DFT results

* Cs2CaH2F2 (space group I4/mmm): r2SCAN shifted to the HSE06 gap direct absorption onset at α = 1 μm⁻¹ 4.62 eV, theoretical absorption onset relative to the band gap 0.05 eV, direct absorption onset at α = 10 μm⁻¹ 5.04 eV, direct optical absorption coefficient α at λ = 589 nm 0.00 per μm, maximum theoretical PV efficiency for a 0.5-micrometer-thick absorber (direct absorption only) 0.0 %
* KYGe₂Cl₈ (space group P1̄): r2SCAN+rVV10 shifted to the HSE06 gap direct absorption onset at α = 1 μm⁻¹ 4.59 eV, theoretical absorption onset relative to the band gap 0.12 eV, direct absorption onset at α = 10 μm⁻¹ 4.66 eV, direct optical absorption coefficient α at λ = 589 nm 0.00 per μm, maximum theoretical PV efficiency for a 0.5-micrometer-thick absorber (direct absorption only) 0.0 %
* C₁₈H₁₂ClCu₂N₄O₂ (space group Ama2): r2SCAN+rVV10 shifted to the HSE06 gap direct absorption onset at α = 1 μm⁻¹ 2.91 eV, theoretical absorption onset relative to the band gap 0.19 eV, direct absorption onset at α = 10 μm⁻¹ 3.93 eV, direct optical absorption coefficient α at λ = 589 nm 0.00 per μm, maximum theoretical PV efficiency for a 0.5-micrometer-thick absorber (direct absorption only) 4.0 %
* BaCaLaBiO6 (space group P-1): r2SCAN shifted to the HSE06 gap direct absorption onset at α = 1 μm⁻¹ 3.95 eV, theoretical absorption onset relative to the band gap 0.52 eV, direct absorption onset at α = 10 μm⁻¹ 4.16 eV, direct optical absorption coefficient α at λ = 589 nm 0.00 per μm, maximum theoretical PV efficiency for a 0.5-micrometer-thick absorber (direct absorption only) 0.1 %
* Yb₂Cu₃(TeO₃)₄Cl₄ (space group P1̄): r2SCAN+rVV10 shifted to the HSE06 gap direct absorption onset at α = 1 μm⁻¹ 3.41 eV, theoretical absorption onset relative to the band gap 0.02 eV, direct absorption onset at α = 10 μm⁻¹ 3.46 eV, direct optical absorption coefficient α at λ = 589 nm 0.00 per μm, maximum theoretical PV efficiency for a 0.5-micrometer-thick absorber (direct absorption only) 1.7 %
* SrHoSi₄N₇ (space group P6₃mc): r2SCAN shifted to the HSE06 gap (remark: 4f levels left out) direct absorption onset at α = 1 μm⁻¹ 4.73 eV, theoretical absorption onset relative to the band gap 0.52 eV, direct absorption onset at α = 10 μm⁻¹ 5.34 eV, direct optical absorption coefficient α at λ = 589 nm 0.00 per μm, maximum theoretical PV efficiency for a 0.5-micrometer-thick absorber (direct absorption only) 0.0 %
* BaLaNpO₆ (space group P3̄1c): r2SCAN shifted to the HSE06 gap+SOC direct absorption onset at α = 1 μm⁻¹ 2.93 eV, theoretical absorption onset relative to the band gap 0.07 eV, direct absorption onset at α = 10 μm⁻¹ 4.40 eV, direct optical absorption coefficient α at λ = 589 nm 0.00 per μm, maximum theoretical PV efficiency for a 0.5-micrometer-thick absorber (direct absorption only) 4.7 %
* BaZnSbF₇ (space group P2₁/c): r2SCAN shifted to the HSE06 gap direct absorption onset at α = 1 μm⁻¹ 5.96 eV, theoretical absorption onset relative to the band gap 0.06 eV, direct absorption onset at α = 10 μm⁻¹ 6.00 eV, direct optical absorption coefficient α at λ = 589 nm 0.00 per μm, maximum theoretical PV efficiency for a 0.5-micrometer-thick absorber (direct absorption only) 0.0 %
* Rb4BeH6 (space group Cm): r2SCAN shifted to the HSE06 gap direct absorption onset at α = 1 μm⁻¹ 4.33 eV, theoretical absorption onset relative to the band gap 0.13 eV, direct absorption onset at α = 10 μm⁻¹ 4.41 eV, direct optical absorption coefficient α at λ = 589 nm 0.00 per μm, maximum theoretical PV efficiency for a 0.5-micrometer-thick absorber (direct absorption only) 0.0 %
* Zn₂GeF₈ (space group C2/m): r2SCAN shifted to the HSE06 gap direct absorption onset at α = 1 μm⁻¹ 7.31 eV, theoretical absorption onset relative to the band gap 0.93 eV, direct absorption onset at α = 10 μm⁻¹ 8.08 eV, direct optical absorption coefficient α at λ = 589 nm 0.00 per μm, maximum theoretical PV efficiency for a 0.5-micrometer-thick absorber (direct absorption only) 0.0 %
* Rb₂LiMnBr₅ (space group Cmc2₁): r2SCAN+U+rVV10 shifted to the HSE06 gap direct absorption onset at α = 1 μm⁻¹ 4.92 eV, theoretical absorption onset relative to the band gap 0.31 eV, direct absorption onset at α = 10 μm⁻¹ 5.67 eV, direct optical absorption coefficient α at λ = 589 nm 0.00 per μm, maximum theoretical PV efficiency for a 0.5-micrometer-thick absorber (direct absorption only) 0.0 %
* zabuyelite (lithium carbonate) (space group C2/c): r2SCAN shifted to the HSE06 gap direct absorption onset at α = 1 μm⁻¹ 7.65 eV, theoretical absorption onset relative to the band gap 0.44 eV, direct absorption onset at α = 10 μm⁻¹ 8.44 eV, direct optical absorption coefficient α at λ = 589 nm 0.00 per μm, maximum theoretical PV efficiency for a 0.5-micrometer-thick absorber (direct absorption only) 0.0 %
* Ga2CrMoO6 (space group C2/c): r2SCAN+U shifted to the HSE06 gap direct absorption onset at α = 1 μm⁻¹ 3.31 eV, theoretical absorption onset relative to the band gap 0.49 eV, direct absorption onset at α = 10 μm⁻¹ 4.28 eV, direct optical absorption coefficient α at λ = 589 nm 0.00 per μm, maximum theoretical PV efficiency for a 0.5-micrometer-thick absorber (direct absorption only) 2.5 %
* cesium tetradecahydrononaborate (space group P1̄): r2SCAN shifted to the HSE06 gap direct absorption onset at α = 1 μm⁻¹ 4.74 eV, theoretical absorption onset relative to the band gap 0.02 eV, direct absorption onset at α = 10 μm⁻¹ 4.76 eV, direct optical absorption coefficient α at λ = 589 nm 0.00 per μm, maximum theoretical PV efficiency for a 0.5-micrometer-thick absorber (direct absorption only) 0.0 %
* Ba₂HCl₃ (space group Ibam): r2SCAN+rVV10 shifted to the HSE06 gap direct absorption onset at α = 1 μm⁻¹ 5.46 eV, theoretical absorption onset relative to the band gap 0.23 eV, direct absorption onset at α = 10 μm⁻¹ 5.74 eV, direct optical absorption coefficient α at λ = 589 nm 0.00 per μm, maximum theoretical PV efficiency for a 0.5-micrometer-thick absorber (direct absorption only) 0.0 %
* NaLa(CO₃)₂ (space group Pmc2₁): r2SCAN shifted to the HSE06 gap direct absorption onset at α = 1 μm⁻¹ 6.97 eV, theoretical absorption onset relative to the band gap 0.34 eV, direct absorption onset at α = 10 μm⁻¹ 7.33 eV, direct optical absorption coefficient α at λ = 589 nm 0.00 per μm, maximum theoretical PV efficiency for a 0.5-micrometer-thick absorber (direct absorption only) 0.0 %
* Na₂HAt (space group P4/nmm): r2SCAN shifted to the HSE06 gap+SOC direct absorption onset at α = 1 μm⁻¹ 3.42 eV, theoretical absorption onset relative to the band gap 0.02 eV, direct absorption onset at α = 10 μm⁻¹ 3.92 eV, direct optical absorption coefficient α at λ = 589 nm 0.00 per μm, maximum theoretical PV efficiency for a 0.5-micrometer-thick absorber (direct absorption only) 1.5 %
* C₈H₇KO₂S (space group P2₁/c): r2SCAN+rVV10 shifted to the HSE06 gap direct absorption onset at α = 1 μm⁻¹ 4.34 eV, theoretical absorption onset relative to the band gap 0.03 eV, direct absorption onset at α = 10 μm⁻¹ 4.49 eV, direct optical absorption coefficient α at λ = 589 nm 0.00 per μm, maximum theoretical PV efficiency for a 0.5-micrometer-thick absorber (direct absorption only) 0.0 %
* K2PbF6 (space group P-3m1): r2SCAN shifted to the HSE06 gap direct absorption onset at α = 1 μm⁻¹ 5.75 eV, theoretical absorption onset relative to the band gap 0.22 eV, direct absorption onset at α = 10 μm⁻¹ 6.06 eV, direct optical absorption coefficient α at λ = 589 nm 0.00 per μm, maximum theoretical PV efficiency for a 0.5-micrometer-thick absorber (direct absorption only) 0.0 %
* MgTa₂(P₂O₇)₃ (space group P2₁/c): r2SCAN shifted to the HSE06 gap direct absorption onset at α = 1 μm⁻¹ 5.42 eV, theoretical absorption onset relative to the band gap 0.11 eV, direct absorption onset at α = 10 μm⁻¹ 5.57 eV, direct optical absorption coefficient α at λ = 589 nm 0.00 per μm, maximum theoretical PV efficiency for a 0.5-micrometer-thick absorber (direct absorption only) 0.0 %
* C₁₅H₁₄FeO₄ (space group Cc): r2SCAN+rVV10 shifted to the HSE06 gap direct absorption onset at α = 1 μm⁻¹ 4.36 eV, theoretical absorption onset relative to the band gap 0.00 eV, direct absorption onset at α = 10 μm⁻¹ 5.37 eV, direct optical absorption coefficient α at λ = 589 nm 0.00 per μm, maximum theoretical PV efficiency for a 0.5-micrometer-thick absorber (direct absorption only) 0.0 %
* C₈H₈N₂O₄S₂ (space group P2₁/c): r2SCAN+rVV10 shifted to the HSE06 gap direct absorption onset at α = 1 μm⁻¹ 4.03 eV, theoretical absorption onset relative to the band gap 0.09 eV, direct absorption onset at α = 10 μm⁻¹ 4.72 eV, direct optical absorption coefficient α at λ = 589 nm 0.00 per μm, maximum theoretical PV efficiency for a 0.5-micrometer-thick absorber (direct absorption only) 0.0 %
* MgV₂Br₆ (space group C2/m): r2SCAN+U+rVV10 shifted to the HSE06 gap direct absorption onset at α = 1 μm⁻¹ 4.27 eV, theoretical absorption onset relative to the band gap 0.16 eV, direct absorption onset at α = 10 μm⁻¹ 5.56 eV, direct optical absorption coefficient α at λ = 589 nm 0.00 per μm, maximum theoretical PV efficiency for a 0.5-micrometer-thick absorber (direct absorption only) 0.0 %
* BiMgPaO₆ (space group P312): r2SCAN shifted to the HSE06 gap direct absorption onset at α = 1 μm⁻¹ 3.44 eV, theoretical absorption onset relative to the band gap 0.16 eV, direct absorption onset at α = 10 μm⁻¹ 4.28 eV, direct optical absorption coefficient α at λ = 589 nm 0.00 per μm, maximum theoretical PV efficiency for a 0.5-micrometer-thick absorber (direct absorption only) 1.3 %
* potassium fluorochromate (space group P1): r2SCAN shifted to the HSE06 gap direct absorption onset at α = 1 μm⁻¹ 4.32 eV, theoretical absorption onset relative to the band gap 0.03 eV, direct absorption onset at α = 10 μm⁻¹ 4.42 eV, direct optical absorption coefficient α at λ = 589 nm 0.00 per μm, maximum theoretical PV efficiency for a 0.5-micrometer-thick absorber (direct absorption only) 0.0 %
* NaYCl4 (space group P2/c): r2SCAN+rVV10 shifted to the HSE06 gap direct absorption onset at α = 1 μm⁻¹ 6.19 eV, theoretical absorption onset relative to the band gap 0.15 eV, direct absorption onset at α = 10 μm⁻¹ 6.45 eV, direct optical absorption coefficient α at λ = 589 nm 0.00 per μm, maximum theoretical PV efficiency for a 0.5-micrometer-thick absorber (direct absorption only) 0.0 %
* NH₄(HF)₄F (space group I4₁/a): r2SCAN+rVV10 shifted to the HSE06 gap direct absorption onset at α = 1 μm⁻¹ 9.93 eV, theoretical absorption onset relative to the band gap 0.08 eV, direct absorption onset at α = 10 μm⁻¹ 10.58 eV, direct optical absorption coefficient α at λ = 589 nm 0.00 per μm, maximum theoretical PV efficiency for a 0.5-micrometer-thick absorber (direct absorption only) 0.0 %
* Ba₃Fe(BO₃)₃ (space group R3̄): r2SCAN+U shifted to the HSE06 gap direct absorption onset at α = 1 μm⁻¹ 3.74 eV, theoretical absorption onset relative to the band gap 0.02 eV, direct absorption onset at α = 10 μm⁻¹ 4.17 eV, direct optical absorption coefficient α at λ = 589 nm 0.00 per μm, maximum theoretical PV efficiency for a 0.5-micrometer-thick absorber (direct absorption only) 0.4 %
* Na6Cu9(PO4)8 (space group P-1): r2SCAN shifted to the HSE06 gap direct absorption onset at α = 1 μm⁻¹ 3.87 eV, theoretical absorption onset relative to the band gap 0.30 eV, direct absorption onset at α = 10 μm⁻¹ 4.18 eV, direct optical absorption coefficient α at λ = 589 nm 0.00 per μm, maximum theoretical PV efficiency for a 0.5-micrometer-thick absorber (direct absorption only) 0.2 %
* gamma-NH4Br (space group P4/nmm): r2SCAN+rVV10 shifted to the HSE06 gap direct absorption onset at α = 1 μm⁻¹ 5.67 eV, theoretical absorption onset relative to the band gap 0.08 eV, direct absorption onset at α = 10 μm⁻¹ 6.36 eV, direct optical absorption coefficient α at λ = 589 nm 0.00 per μm, maximum theoretical PV efficiency for a 0.5-micrometer-thick absorber (direct absorption only) 0.0 %
* AgMgIrF₆ (space group P3̄1c): r2SCAN shifted to the HSE06 gap+SOC direct absorption onset at α = 1 μm⁻¹ 4.03 eV, theoretical absorption onset relative to the band gap 0.31 eV, direct absorption onset at α = 10 μm⁻¹ 5.29 eV, direct optical absorption coefficient α at λ = 589 nm 0.00 per μm, maximum theoretical PV efficiency for a 0.5-micrometer-thick absorber (direct absorption only) 0.0 %
* KGaSe3 (space group P1): r2SCAN+rVV10 shifted to the HSE06 gap direct absorption onset at α = 1 μm⁻¹ 2.86 eV, theoretical absorption onset relative to the band gap 0.14 eV, direct absorption onset at α = 10 μm⁻¹ 3.32 eV, direct optical absorption coefficient α at λ = 589 nm 0.00 per μm, maximum theoretical PV efficiency for a 0.5-micrometer-thick absorber (direct absorption only) 5.8 %